WC predicts that HfPd6Zn in P4/mmm, tetragonal (+1.5% biaxial strain in the (001) plane) has a density of states within about 0.2 eV of the Fermi energy of 0.811 states/eV per atom.
rMS-RPBEl gives ScMoV4 in F-43m (remark: doubtful: the average over energy may be far from the value at the Fermi level itself, and can even change the other way) a density of states within about 0.2 eV of the Fermi energy of 1.939 states/eV per atom.
PBEsol predicts that ScPt2Ag in P4/mmm, tetragonal (remark: doubtful) has a density of states within about 0.2 eV of the Fermi energy of 0.322 states/eV per atom and an average Fermi velocity of 4.009 10⁵ m/s.
r²SCAN+D3(BJ)-ATM gives MgZrRu4 in F-43m, cubic (+3% biaxial strain in the (001) plane, other dimensions held) a density of states within about 0.2 eV of the Fermi energy of 1.155 states/eV per atom, an energy difference ΔE with respect to the unstrained lattice of 36.83 meV per atom and an avg. in-plane stress (+ = tension) of 11.48 GPa.
PBEsol predicts that In4NPAs2 in P3m1 (+3% biaxial strain in the (10-10) plane) has a density of states within about 0.2 eV of the Fermi energy of 0.122 states/eV per atom, an energy difference ΔE with respect to the unstrained lattice of 14.17 meV per atom and an avg. in-plane stress (+ = tension) of 3.133 GPa.
r²SCAN predicts that Ca2PtN2 in I4/mmm, tetragonal has a density of states within about 0.2 eV of the Fermi energy of 0.771 states/eV per atom, an orientationally averaged unscreened plasma frequency of 2.968 eV, a Drude ħω_p (ab-plane component) of 2.183 eV, an unscreened plasma frequency along c of 4.111 eV, an orientationally averaged ρλ figure of merit of 16.58 10⁻¹⁶ Ω m² and an in-plane ρ_0 × λ (⊥ c) of 23.68 10⁻¹⁶ Ω m².
HSE06 gives SiGe8C in R3m, rhombohedral a density of states within about 0.2 eV of the Fermi energy of 0.049 states/eV per atom.
PBEsol+SOC gives FePd2Cu in P4/mmm (+1.5% uniaxial strain along [001]) a density of states within about 0.2 eV of the Fermi energy of 0.708 states/eV per atom, a maximum atom-resolved spin moment of 3.003 μ_B and a magnitude of the largest atomic orbital magnetic moment of 0.073 μ_B.
PBEsol gives rutile VO2 in P42/mnm, tetragonal a density of states within about 0.2 eV of the Fermi energy of 0.507 states/eV per atom, a spin polarization P close to the Fermi level of 81.71 % and a maximum atom-resolved spin moment of 0.861 μ_B.
optPBE-vdW gives Pb2CdSnTe4 in P4mm, tetragonal (-0.8% biaxial strain in the (110) plane) a density of states within about 0.2 eV of the Fermi energy of 0.117 states/eV per atom, an energy difference ΔE with respect to the unstrained lattice of 1.531 meV per atom and an avg. in-plane stress (+ = tension) of -0.875 GPa.
HISS+SOC predicts that D022 TaAl3 in I4/mmm, tetragonal (+2% biaxial strain in the (001) plane) has a density of states within about 0.2 eV of the Fermi energy of 0.102 states/eV per atom, an energy difference ΔE with respect to the unstrained lattice of 13.40 meV per atom and an avg. in-plane stress (+ = tension) of 6.617 GPa.
PBEsol predicts that ZrZn2Ga in Fm-3m, cubic has a density of states within about 0.2 eV of the Fermi energy of 0.567 states/eV per atom, an average Fermi velocity of 6.364 10⁵ m/s, an orientationally averaged unscreened plasma frequency of 6.687 eV and an orientationally averaged ρλ figure of merit of 7.828 10⁻¹⁶ Ω m².
SOGGA gives AgGe2SiP4 in Fmm2 a density of states within about 0.2 eV of the Fermi energy of 0.164 states/eV per atom.
HSEsol gives LaNiZnGa2 in I-4m2, tetragonal a density of states within about 0.2 eV of the Fermi energy of 0.555 states/eV per atom.
HSE06 gives BaAg2Si2 in I4/mmm, tetragonal a density of states within about 0.2 eV of the Fermi energy of 0.317 states/eV per atom.
HSE06 gives V3IrRh2 in C2/m, monoclinic a density of states within about 0.2 eV of the Fermi energy of 0.746 states/eV per atom.
HSEsol gives AuCu2Zn in I4/mmm, tetragonal a density of states within about 0.2 eV of the Fermi energy of 0.225 states/eV per atom and an average Fermi velocity of 14.63 10⁵ m/s.
LDA predicts that WP in P63/mmc, hexagonal (started as NiAs type) has a density of states within about 0.2 eV of the Fermi energy of 0.379 states/eV per atom and an average Fermi velocity of 6.837 10⁵ m/s.
r²SCAN-L gives ordered Ti0.5Hf0.5Zn2 in F-43m, cubic a density of states within about 0.2 eV of the Fermi energy of 0.453 states/eV per atom and a spin polarization P close to the Fermi level of 5.44 %.
PBEsol+SOC gives TiTa4 in R-3m, rhombohedral (-3.6% biaxial strain in the (0001) plane, other dimensions held) a density of states within about 0.2 eV of the Fermi energy of 1.504 states/eV per atom.
OFR2 gives NiTiAl2 in P3m1, trigonal a density of states within about 0.2 eV of the Fermi energy of 0.693 states/eV per atom and an average Fermi velocity of 2.400 10⁵ m/s.
PBEsol+SOC gives TiCo2Pt in P4/mmm (-1.5% biaxial strain in the (001) plane) a density of states within about 0.2 eV of the Fermi energy of 0.880 states/eV per atom, a maximum atom-resolved spin moment of 1.082 μ_B and a magnitude of the largest atomic orbital magnetic moment of 0.066 μ_B.
HSE06 gives Y3Ni2Au in P4/mmm a density of states within about 0.2 eV of the Fermi energy of 0.534 states/eV per atom, a Voigt–Reuss–Hill shear modulus of 32.68 GPa, a Young's modulus E in the Hill approximation of 87.17 GPa, a second-order elastic constant C11 of 132.8 GPa, a second-order elastic constant C12 of 65.20 GPa and a second-order elastic constant C13 of 59.57 GPa.
r²SCAN gives Ag5Al in P4/mmm, tetragonal (-0.75% uniaxial strain along [100]) a density of states within about 0.2 eV of the Fermi energy of 0.271 states/eV per atom, an energy difference ΔE with respect to the unstrained lattice of 0.255 meV per atom and an axial stress under uniaxial loading (tensile positive) of -0.796 GPa.
r²SCAN+rVV10 gives Ag2CdPbSe2Te2 in Fmm2, orthorhombic a density of states within about 0.2 eV of the Fermi energy of 0.241 states/eV per atom.
r²SCAN gives Sr2Ni3P4 in P-4m2, tetragonal (on the lattice of Ca2Ni3P4) a density of states within about 0.2 eV of the Fermi energy of 0.446 states/eV per atom.
LDA gives Sc3GaAl3Ge2 in P-62m, hexagonal a density of states within about 0.2 eV of the Fermi energy of 0.417 states/eV per atom.
PBEsol predicts that WPtAg in P4/nmm, tetragonal has a density of states within about 0.2 eV of the Fermi energy of 0.403 states/eV per atom.
HSE06+D3(BJ) gives PtTe in R-3m, rhombohedral (+2.4% uniaxial strain along [1-100]) a density of states within about 0.2 eV of the Fermi energy of 0.370 states/eV per atom, an average Fermi velocity of 10.02 10⁵ m/s, an energy difference ΔE with respect to the unstrained lattice of 2.719 meV per atom and an axial stress under uniaxial loading (tensile positive) of 1.777 GPa.
r²SCAN gives 1T-TiSe2 a density of states within about 0.2 eV of the Fermi energy of 0.233 states/eV per atom and an average Fermi velocity of 3.265 10⁵ m/s.
HSE06 gives Ti4C3N in Pm-3m a density of states within about 0.2 eV of the Fermi energy of 0.163 states/eV per atom, a Voigt–Reuss–Hill shear modulus of 223.9 GPa, a Young's modulus E in the Hill approximation of 533.5 GPa, a second-order elastic constant C11 of 578.3 GPa, a second-order elastic constant C12 of 143.3 GPa and a second-order elastic constant C44 of 228.2 GPa.
r²SCAN gives Cu2P in Fm-3m, cubic a density of states within about 0.2 eV of the Fermi energy of 0.384 states/eV per atom, an average Fermi velocity of 7.931 10⁵ m/s, a Voigt–Reuss–Hill shear modulus of 49.14 GPa, a Young's modulus E in the Hill approximation of 130.9 GPa, a second-order elastic constant C11 of 182.4 GPa and a second-order elastic constant C12 of 103.5 GPa.